First-principles data

crystal & system & functional & remark & result \\
\hline
low-density a-InGaZnO$_4$ model with ρ = 4.75 g·cm⁻³ & In atom (neighbours O at 2.09, 2.13, 2.20, 2.25, 2.30 and 2.44 Å; nearest metal Zn at 2.88 Å; 3.87 Å from the defect) at an O vacancy (charge +1; the missing O was bonded to 1 In and 3 Zn; nearest metals In at 2.1 Å, Zn at 2.1 Å, Zn at 2.4 Å, Zn at 3.0 Å and Zn at 3.1 Å) & DFT (r2SCAN) & not checked against measurements; a learned potential made the glass; it may ionize in a larger cell; this method's Ga and In couplings were 30 to 70% too small in two measured radicals; the isotropic part lacks core polarization; this form is never the stable one in HSE06 & Fermi contact term for ¹¹⁵In 150 MHz; smallest-magnitude principal value of the ¹¹⁵In hyperfine tensor 149 MHz; ¹¹⁵In A-tensor principal value (middle by absolute value) 150 MHz; principal value of A(¹¹⁵In) with the largest magnitude 151 MHz \\
a-InGaO (In:Ga = 3:1) & In atom (neighbours O at 2.04, 2.10, 2.16, 2.22 and 2.34 Å; nearest metal Ga at 3.16 Å; 2.38 Å from the defect) at an O vacancy (charge +1; the missing O was bonded to 3 In and 1 Ga; nearest metals Ga at 1.8 Å, In at 2.3 Å, In at 2.4 Å, In at 3.2 Å and In at 3.7 Å) & LAK on r2SCAN geometries & not checked against measurements; a learned potential made the glass; it may ionize in a larger cell; the isotropic part lacks core polarization; this form is never the stable one in HSE06 & Fermi contact term for ¹¹⁵In 219 MHz; smallest-magnitude principal value of the ¹¹⁵In hyperfine tensor 209 MHz; ¹¹⁵In A-tensor principal value (middle by absolute value) 212 MHz; principal value of A(¹¹⁵In) with the largest magnitude 236 MHz \\
a-InGaO (In:Ga = 1:2) & In atom (neighbours O at 2.02, 2.08, 2.15, 2.16 and 2.24 Å; nearest metal Ga at 3.35 Å; 3.83 Å from the defect) at an O vacancy (charge +1; the missing O was bonded to 1 In and 2 Ga; nearest metals Ga at 1.5 Å, Ga at 2.1 Å, In at 2.2 Å, Ga at 3.4 Å and Ga at 3.4 Å) & HSE06 on r2SCAN geometries & not checked against measurements; a learned potential made the glass; this method's Ga and In couplings were 30 to 70% too small in two measured radicals; the isotropic part lacks core polarization; this form is never the stable one in HSE06 & Fermi contact term for ¹¹⁵In -9.7 MHz; smallest-magnitude principal value of the ¹¹⁵In hyperfine tensor -9.4 MHz; ¹¹⁵In A-tensor principal value (middle by absolute value) -9.7 MHz; principal value of A(¹¹⁵In) with the largest magnitude -9.9 MHz \\
a-InZnO (In:Zn = 2:1) & In atom (neighbours O at 2.09, 2.13 and 2.15 Å; H at 2.02 Å; nearest metal Zn at 2.96 Å; 1.73 Å from the defect) with the most spin in its sphere at an O vacancy holding one H (charge 0; as H on metal; the missing O was bonded to 3 In; nearest metals In at 1.7 Å, Zn at 2.4 Å, In at 2.5 Å, Zn at 2.5 Å and Zn at 3.2 Å) & DFT (r2SCAN) & not checked against measurements; a learned potential made the glass; the structure isn't a minimum in HSE06; it may ionize in a larger cell; this method's Ga and In couplings were 30 to 70% too small in two measured radicals; the isotropic part lacks core polarization; this form is never the stable one in HSE06 & Fermi contact term for ¹¹⁵In 3365 MHz; smallest-magnitude principal value of the ¹¹⁵In hyperfine tensor 3254 MHz; ¹¹⁵In A-tensor principal value (middle by absolute value) 3262 MHz; principal value of A(¹¹⁵In) with the largest magnitude 3579 MHz \\
amorphous indium gallium zinc oxide with an atomic ratio of In:Ga:Zn = 3:1:2 & In atom (neighbours O at 2.05, 2.08, 2.08, 2.25 and 2.41 Å; nearest metal Zn at 2.85 Å; 5.02 Å from the defect) at an O vacancy holding one H (charge 0; as H on metal; the missing O was bonded to 2 In, 1 Ga and 1 Zn; nearest metals Zn at 1.9 Å, Ga at 2.0 Å, In at 2.1 Å, In at 2.2 Å and Ga at 3.7 Å) & DFT (r2SCAN) & not checked against measurements; a learned potential made the glass; it may ionize in a larger cell; this method's Ga and In couplings were 30 to 70% too small in two measured radicals; the isotropic part lacks core polarization; this form is never the stable one in HSE06 & Fermi contact term for ¹¹⁵In 126 MHz; smallest-magnitude principal value of the ¹¹⁵In hyperfine tensor 126 MHz; ¹¹⁵In A-tensor principal value (middle by absolute value) 126 MHz; principal value of A(¹¹⁵In) with the largest magnitude 128 MHz \\
amorphous indium gallium zinc oxide with an atomic ratio of In:Ga:Zn = 1:4:1 & In atom (neighbours O at 2.07, 2.12, 2.14, 2.14 and 2.14 Å; nearest metal Ga at 3.29 Å; 4.64 Å from the defect) at an O vacancy (charge +1; the missing O was bonded to 3 Ga; nearest metals Ga at 1.6 Å, Ga at 1.8 Å, Ga at 2.4 Å, Ga at 3.6 Å and Ga at 3.7 Å) & DFT (r2SCAN) & not checked against measurements; a learned potential made the glass; this method's Ga and In couplings were 30 to 70% too small in two measured radicals; the isotropic part lacks core polarization; this form is never the stable one in HSE06 & Fermi contact term for ¹¹⁵In 68.2 MHz; smallest-magnitude principal value of the ¹¹⁵In hyperfine tensor 65.0 MHz; ¹¹⁵In A-tensor principal value (middle by absolute value) 65.7 MHz; principal value of A(¹¹⁵In) with the largest magnitude 73.8 MHz \\
amorphous form of In$_2$O$_3$ & In atom (neighbours O at 2.08, 2.11, 2.14, 2.18 and 2.30 Å; nearest metal In at 3.21 Å; 2.23 Å from the defect) at an O vacancy (charge +1; the missing O was bonded to 4 In; nearest metals In at 1.9 Å, In at 2.2 Å, In at 2.2 Å, In at 2.7 Å and In at 4.0 Å) & LAK on r2SCAN geometries & not checked against measurements; a learned potential made the glass; it may ionize in a larger cell; the isotropic part lacks core polarization; this form is never the stable one in HSE06 & Fermi contact term for ¹¹⁵In 28.0 MHz; smallest-magnitude principal value of the ¹¹⁵In hyperfine tensor 19.0 MHz; ¹¹⁵In A-tensor principal value (middle by absolute value) 21.0 MHz; principal value of A(¹¹⁵In) with the largest magnitude 44.0 MHz \\
a-InGaO (In:Ga = 1:1) & In atom (neighbours O at 2.07, 2.12, 2.15, 2.20 and 2.34 Å; nearest metal Ga at 2.93 Å; 2.23 Å from the defect) at an O vacancy (charge +1; the missing O was bonded to 3 In and 1 Ga; nearest metals In at 2.1 Å, In at 2.2 Å, In at 2.5 Å, Ga at 3.2 Å and Ga at 3.2 Å) & HSE06 on r2SCAN geometries & not checked against measurements; a learned potential made the glass; this method's Ga and In couplings were 30 to 70% too small in two measured radicals; the isotropic part lacks core polarization; this form is never the stable one in HSE06 & Fermi contact term for ¹¹⁵In 829 MHz; smallest-magnitude principal value of the ¹¹⁵In hyperfine tensor 799 MHz; ¹¹⁵In A-tensor principal value (middle by absolute value) 802 MHz; principal value of A(¹¹⁵In) with the largest magnitude 885 MHz \\
amorphous indium gallium zinc oxide with an atomic ratio of In:Ga:Zn = 2:1:2 & In atom (neighbours O at 2.10, 2.10, 2.19, 2.20, 2.23 and 2.31 Å; nearest metal Ga at 3.04 Å; 4.02 Å from the defect) at an O vacancy (charge +1; the missing O was bonded to 2 Ga and 1 Zn; nearest metals Ga at 1.6 Å, Ga at 1.9 Å, Zn at 2.1 Å, Zn at 3.0 Å and In at 3.2 Å) & DFT (r2SCAN) & not checked against measurements; a learned potential made the glass; this method's Ga and In couplings were 30 to 70% too small in two measured radicals; the isotropic part lacks core polarization; this form is never the stable one in HSE06 & Fermi contact term for ¹¹⁵In 27.9 MHz; smallest-magnitude principal value of the ¹¹⁵In hyperfine tensor 26.9 MHz; ¹¹⁵In A-tensor principal value (middle by absolute value) 27.7 MHz; principal value of A(¹¹⁵In) with the largest magnitude 29.2 MHz \\
amorphous In-Ga-Zn oxide (In:Ga:Zn = 4:1:1) & In atom (neighbours O at 2.16, 2.18, 2.25, 2.26 and 2.29 Å; nearest metal Ga at 3.03 Å; 1.85 Å from the defect) with the most spin in its sphere at an O vacancy (charge +1; the missing O was bonded to 2 In and 1 Ga; nearest metals In at 1.9 Å, In at 2.0 Å, Ga at 2.8 Å, In at 3.2 Å and In at 4.0 Å) & LAK on r2SCAN geometries & not checked against measurements; a learned potential made the glass; it may ionize in a larger cell; the isotropic part lacks core polarization; this form is never the stable one in HSE06 & Fermi contact term for ¹¹⁵In 2258 MHz; smallest-magnitude principal value of the ¹¹⁵In hyperfine tensor 2198 MHz; ¹¹⁵In A-tensor principal value (middle by absolute value) 2204 MHz; principal value of A(¹¹⁵In) with the largest magnitude 2371 MHz \\
amorphous indium gallium zinc oxide with an atomic ratio of In:Ga:Zn = 1:3:6 & In atom (neighbours O at 2.08, 2.15, 2.18, 2.24, 2.27 and 2.28 Å; nearest metal Ga at 3.01 Å; 4.54 Å from the defect) at an O vacancy (charge +1; the missing O was bonded to 1 Ga and 3 Zn; nearest metals Zn at 2.1 Å, Zn at 2.2 Å, Zn at 2.5 Å, Ga at 2.5 Å and Ga at 3.1 Å) & DFT (r2SCAN) & not checked against measurements; a learned potential made the glass; this method's Ga and In couplings were 30 to 70% too small in two measured radicals; the isotropic part lacks core polarization; this form is never the stable one in HSE06 & Fermi contact term for ¹¹⁵In -14.7 MHz; smallest-magnitude principal value of the ¹¹⁵In hyperfine tensor -13.7 MHz; ¹¹⁵In A-tensor principal value (middle by absolute value) -14.6 MHz; principal value of A(¹¹⁵In) with the largest magnitude -15.8 MHz \\
amorphous In-Ga-Zn oxide (In:Ga:Zn = 2:3:1) & In atom (neighbours O at 2.09, 2.11, 2.13, 2.21 and 2.32 Å; nearest metal In at 2.99 Å; 1.93 Å from the defect) at an O vacancy holding one H (charge 0; as H on metal; the missing O was bonded to 2 In, 1 Ga and 1 Zn; nearest metals In at 1.9 Å, In at 2.0 Å, In at 2.6 Å, In at 2.8 Å and Ga at 3.4 Å) & DFT (r2SCAN) & not checked against measurements; a learned potential made the glass; this method's Ga and In couplings were 30 to 70% too small in two measured radicals; the isotropic part lacks core polarization; this form is never the stable one in HSE06 & Fermi contact term for ¹¹⁵In 817 MHz; smallest-magnitude principal value of the ¹¹⁵In hyperfine tensor 771 MHz; ¹¹⁵In A-tensor principal value (middle by absolute value) 773 MHz; principal value of A(¹¹⁵In) with the largest magnitude 907 MHz \\
amorphous indium gallium zinc oxide with an atomic ratio of In:Ga:Zn = 2:1:3 & In atom (neighbours O at 2.11, 2.15, 2.16 and 2.22 Å; nearest metal In at 3.02 Å; 3.68 Å from the defect) with the most spin in its sphere at an O vacancy holding one H (charge 0; as H on metal; the missing O was bonded to 3 In and 1 Zn; nearest metals In at 2.0 Å, In at 2.1 Å, Zn at 2.4 Å, Zn at 3.2 Å and Zn at 3.2 Å) & DFT (r2SCAN) & not checked against measurements; a learned potential made the glass; it may ionize in a larger cell; this method's Ga and In couplings were 30 to 70% too small in two measured radicals; the isotropic part lacks core polarization; this form is never the stable one in HSE06 & Fermi contact term for ¹¹⁵In 2885 MHz; smallest-magnitude principal value of the ¹¹⁵In hyperfine tensor 2834 MHz; ¹¹⁵In A-tensor principal value (middle by absolute value) 2836 MHz; principal value of A(¹¹⁵In) with the largest magnitude 2984 MHz \\
a-InZnO (In:Zn = 1:2) & In atom (neighbours O at 2.13, 2.14 and 2.15 Å; nearest metal Zn at 2.84 Å; 4.09 Å from the defect) with the most spin in its sphere at an O vacancy holding one H (charge 0; as H on metal; the missing O was bonded to 4 Zn; nearest metals Zn at 1.7 Å, Zn at 1.8 Å, Zn at 2.3 Å, Zn at 3.2 Å and Zn at 3.4 Å) & HSE06 on r2SCAN geometries & not checked against measurements; a learned potential made the glass; this method's Ga and In couplings were 30 to 70% too small in two measured radicals; the isotropic part lacks core polarization; this form is never the stable one in HSE06 & Fermi contact term for ¹¹⁵In 5795 MHz; smallest-magnitude principal value of the ¹¹⁵In hyperfine tensor 5698 MHz; ¹¹⁵In A-tensor principal value (middle by absolute value) 5706 MHz; principal value of A(¹¹⁵In) with the largest magnitude 5982 MHz \\
amorphous In-Ga-Zn oxide (In:Ga:Zn = 5:1:6) & metal with the most spin at an O vacancy holding one H (charge 0; with one electron trapped on metals) & LAK on r2SCAN geometries & not checked against measurements; a learned potential made the glass; the isotropic part lacks core polarization; such forms are almost never the stable ones; some sites may ionize in a larger cell; some sites aren't minima in HSE06 & isotropic ¹¹⁵In hyperfine coupling (mean over 4 sites where that is In) 3138 MHz; isotropic hyperfine coupling constant (hfcc) of indium-115, minimum for the 4 sites in which that atom is indium 1885 MHz; isotropic ¹¹⁵In HFCC (maximum over 4 sites with In as that atom) 4913 MHz; scatter (1σ) of the isotropic ¹¹⁵In hyperfine coupling (over 4 sites where that is In) 1288 MHz \\
amorphous indium gallium zinc oxide with an atomic ratio of In:Ga:Zn = 1:1:2 & In atom (neighbours O at 2.13, 2.22, 2.24, 2.42 and 2.43 Å; H at 1.88 Å; nearest metal Zn at 3.10 Å; 1.88 Å from the defect) at an O vacancy holding one H (charge 0; as H on metal; the missing O was bonded to 2 In and 2 Zn; nearest metals In at 1.9 Å, Zn at 2.0 Å, Zn at 2.2 Å, In at 2.7 Å and Zn at 3.5 Å) & LAK on r2SCAN geometries & not checked against measurements; a learned potential made the glass; the isotropic part lacks core polarization; this form is never the stable one in HSE06 & Fermi contact term for ¹¹⁵In 226 MHz; smallest-magnitude principal value of the ¹¹⁵In hyperfine tensor 217 MHz; ¹¹⁵In A-tensor principal value (middle by absolute value) 218 MHz; principal value of A(¹¹⁵In) with the largest magnitude 243 MHz \\
amorphous indium gallium zinc oxide with an atomic ratio of In:Ga:Zn = 3:1:1 & In atom (neighbours O at 2.04, 2.06, 2.12 and 2.21 Å; H at 1.89 Å; nearest metal Zn at 3.01 Å; 1.89 Å from the defect) at interstitial H (charge 0; as H on metal; nearest metals Zn at 1.7 Å, In at 1.9 Å, In at 3.4 Å, In at 3.5 Å and Zn at 3.6 Å) & HSE06 on r2SCAN geometries & a learned potential made the glass; the structure isn't a minimum in HSE06; this method's Ga and In couplings were 30 to 70% too small in two measured radicals; the isotropic part lacks core polarization; this form is never the stable one in HSE06 & Fermi contact term for ¹¹⁵In -123 MHz; smallest-magnitude principal value of the ¹¹⁵In hyperfine tensor -71.0 MHz; ¹¹⁵In A-tensor principal value (middle by absolute value) -144 MHz; principal value of A(¹¹⁵In) with the largest magnitude -155 MHz \\
amorphous In-Ga-Zn oxide (In:Ga:Zn = 1:2:1) & In atom (neighbours O at 2.16, 2.16, 2.16, 2.18, 2.25 and 2.38 Å; nearest metal Zn at 3.08 Å; 6.13 Å from the defect) at an O vacancy (charge +1; the missing O was bonded to 1 In, 1 Ga and 1 Zn; nearest metals Ga at 1.9 Å, Zn at 2.0 Å, In at 2.6 Å, In at 3.1 Å and Ga at 3.4 Å) & HSE06 on r2SCAN geometries & not checked against measurements; a learned potential made the glass; this method's Ga and In couplings were 30 to 70% too small in two measured radicals; the isotropic part lacks core polarization; this form is never the stable one in HSE06 & Fermi contact term for ¹¹⁵In 64.6 MHz; smallest-magnitude principal value of the ¹¹⁵In hyperfine tensor 62.2 MHz; ¹¹⁵In A-tensor principal value (middle by absolute value) 62.4 MHz; principal value of A(¹¹⁵In) with the largest magnitude 69.3 MHz \\
amorphous indium gallium zinc oxide with an atomic ratio of In:Ga:Zn = 4:2:3 & In atom (neighbours O at 2.10, 2.20, 2.21, 2.27, 2.31 and 2.54 Å; nearest metal Ga at 3.05 Å; 4.62 Å from the defect) at an O vacancy (charge +1; the missing O was bonded to 2 In and 2 Zn; nearest metals In at 2.0 Å, Zn at 2.2 Å, Zn at 2.6 Å, In at 3.2 Å and In at 3.5 Å) & HSE06 on r2SCAN geometries & not checked against measurements; a learned potential made the glass; it may ionize in a larger cell; this method's Ga and In couplings were 30 to 70% too small in two measured radicals; the isotropic part lacks core polarization; this form is never the stable one in HSE06 & Fermi contact term for ¹¹⁵In 319 MHz; smallest-magnitude principal value of the ¹¹⁵In hyperfine tensor 317 MHz; ¹¹⁵In A-tensor principal value (middle by absolute value) 318 MHz; principal value of A(¹¹⁵In) with the largest magnitude 321 MHz \\
amorphous In-Ga-Zn oxide (In:Ga:Zn = 2:1:1) & In atom (neighbours O at 2.10, 2.18, 2.18, 2.20, 2.29 and 2.39 Å; nearest metal In at 3.20 Å; 5.14 Å from the defect) at an O vacancy (charge +1; the missing O was bonded to 3 In and 1 Zn; nearest metals In at 1.9 Å, Zn at 2.2 Å, In at 2.3 Å, In at 2.4 Å and Ga at 3.3 Å) & HSE06 on r2SCAN geometries & not checked against measurements; a learned potential made the glass; this method's Ga and In couplings were 30 to 70% too small in two measured radicals; the isotropic part lacks core polarization; this form is never the stable one in HSE06 & Fermi contact term for ¹¹⁵In 51.0 MHz; smallest-magnitude principal value of the ¹¹⁵In hyperfine tensor 50.3 MHz; ¹¹⁵In A-tensor principal value (middle by absolute value) 50.4 MHz; principal value of A(¹¹⁵In) with the largest magnitude 52.2 MHz \\
a-InZnO (In:Zn = 1:3) & In atom (neighbours O at 2.10, 2.16, 2.20, 2.21, 2.35 and 2.52 Å; nearest metal Zn at 3.12 Å; 4.36 Å from the defect) at an O vacancy (charge +1; the missing O was bonded to 1 In and 3 Zn; nearest metals Zn at 1.9 Å, Zn at 2.0 Å, Zn at 2.4 Å, In at 2.6 Å and Zn at 3.1 Å) & LAK on r2SCAN geometries & not checked against measurements; a learned potential made the glass; it may ionize in a larger cell; the isotropic part lacks core polarization; this form is never the stable one in HSE06 & Fermi contact term for ¹¹⁵In 72.0 MHz; smallest-magnitude principal value of the ¹¹⁵In hyperfine tensor 72.0 MHz; ¹¹⁵In A-tensor principal value (middle by absolute value) 72.0 MHz; principal value of A(¹¹⁵In) with the largest magnitude 73.0 MHz \\
amorphous indium gallium zinc oxide with an atomic ratio of In:Ga:Zn = 5:1:3 & In atom (neighbours O at 2.11, 2.12, 2.12, 2.14 and 2.15 Å; nearest metal Ga at 3.04 Å; 4.42 Å from the defect) at an O vacancy (charge +1; the missing O was bonded to 3 In and 1 Zn; nearest metals Zn at 1.9 Å, In at 2.1 Å, In at 2.2 Å, In at 2.8 Å and Zn at 3.0 Å) & HSE06 on r2SCAN geometries & not checked against measurements; a learned potential made the glass; it may ionize in a larger cell; this method's Ga and In couplings were 30 to 70% too small in two measured radicals; the isotropic part lacks core polarization; this form is never the stable one in HSE06 & Fermi contact term for ¹¹⁵In 200 MHz; smallest-magnitude principal value of the ¹¹⁵In hyperfine tensor 195 MHz; ¹¹⁵In A-tensor principal value (middle by absolute value) 196 MHz; principal value of A(¹¹⁵In) with the largest magnitude 210 MHz \\
amorphous In-Ga oxide (In:Ga = 2:1) & In atom (neighbours O at 2.08, 2.11, 2.14, 2.29 and 2.31 Å; nearest metal In at 3.06 Å; 2.13 Å from the defect) at an O vacancy (charge +1; the missing O was bonded to 4 In; nearest metals In at 1.9 Å, In at 2.1 Å, In at 2.3 Å, In at 2.5 Å and Ga at 3.4 Å) & DFT (r2SCAN) & not checked against measurements; a learned potential made the glass; it may ionize in a larger cell; this method's Ga and In couplings were 30 to 70% too small in two measured radicals; the isotropic part lacks core polarization; this form is never the stable one in HSE06 & Fermi contact term for ¹¹⁵In 962 MHz; smallest-magnitude principal value of the ¹¹⁵In hyperfine tensor 928 MHz; ¹¹⁵In A-tensor principal value (middle by absolute value) 932 MHz; principal value of A(¹¹⁵In) with the largest magnitude 1026 MHz \\